Q: What does r²SCAN give for a neutral hydrogen interstitial defect (H_i) in Sc4AgZn5 (P4/mmm, no. 123) (vs. pure elements, 40 atoms/cell)?
A: The E_f is -0.2 eV.

Q: What does PET-MAD-S 1.6 (machine-learned potential) give for a neutral titanium antisite on the zirconium site (TiZr) (site 3 of 3) in Zr5TiN6 (C2/m, no. 12) (vs. pure elements, 36 atoms/cell)?
A: The E_f is 0.3 eV.

Q: What does PBEsol give for a neutral missing titanium atom (VTi) (next to 6 N) in Ti4NbCN4 (I4/mmm, no. 139) (vs. pure elements, 50 atoms/cell)?
A: The E_f is 3.6 eV.

Task: estimate the r²SCAN+SOC result for a neutral missing tellurium atom (VTe) (site 3 of 4) in Cd4Hg3Se3Te4 (Cm, no. 8) (vs. pure elements, 42 atoms/cell) (remark: doubtful: it includes the strain energy of another functional's geometry).
Answer: E_f 1.5 eV